Simulation summary

Crystal; Space group; System; Theory; Remark; Surface energy [J/m²]
orthorhombic In3Mg3Pb3Na2KSe12; Imma; (510)-oriented surface; DFT-r2SCAN; -; 0.30
cubic thallium indium diselenide (TlInSe2); Fd-3m; (100)-oriented surface; DFT-r2SCAN; -; 0.20
orthorhombic Cu5Rb3Se5; Imm2; (301)-oriented surface; r²SCAN+rVV10; -; 0.42
triclinic V7SbO20; P1; (010)-oriented surface; r²SCAN+rVV10; -; 0.64
monoclinic AgLaSe2; P2_1/c; (011)-oriented surface; DFT-r2SCAN; -; 0.52
Ga2BP3N8; R3; (4-3-11) surface; DFT-r2SCAN; may be polar; 2.12
orthorhombic CuRb3O2F2; Pmma; (001)-oriented surface; r²SCAN+rVV10; -; 0.17
tetragonal MnGe2O6; P4_2/mnm; (201)-oriented surface; DFT-r2SCAN; -; 1.39
orthorhombic ordered Mg0.25Cd0.5Zn0.25O; Imma; (110)-oriented surface; DFT-r2SCAN; -; 0.79
Zn2GaPN4; I-4; (102) surface; DFT-r2SCAN; -; 2.12
rhombohedral Mg2YLa2; R-3m; (10-14)-oriented surface; DFT-r2SCAN; -; 0.93
cubic copper tantalum telluride (Cu3TaTe4); P-43m; (100)-oriented surface; DFT-r2SCAN; -; 0.40
hexagonal ordered Ta0.5Nb0.5B2; P6/mmm; (20-23)-oriented surface; DFT-r2SCAN; -; 2.18
rhombohedral ScInB2O6; R-3; (10-17)-oriented surface; DFT-r2SCAN; -; 1.19
Nb3Mo4; R-3m; (11-23) surface; DFT-r2SCAN; -; 3.15
tetragonal Zn3Ag; P-4m2; (211)-oriented surface; DFT-r2SCAN; -; 0.95
hexagonal CaSiTeO6; P-6c2; (11-24)-oriented surface; DFT-r2SCAN; -; 1.14
hexagonal MoCrSe2S2; P-6m2; (10-13)-oriented surface; r²SCAN+rVV10; -; 0.96
triclinic ordered Cs0.5Li0.5GaSCl2; P1; (010)-oriented surface; DFT-r2SCAN; -; 0.22
orthorhombic ZnAg2Ba6; Fmmm; (021)-oriented surface; r²SCAN+rVV10; -; 0.52
orthorhombic Au5Ag5Rb2; Pmmm; (130)-oriented surface; DFT-r2SCAN; -; 0.70
Na4ZnO3; Cc; (001) surface; DFT-r2SCAN; -; 0.63
MgCdSn2P4; I-4; (110) surface; r²SCAN+rVV10; -; 0.87
tetragonal Ga2NbLi; P4/mmm; (211)-oriented surface; DFT-PBEsol; -; 1.68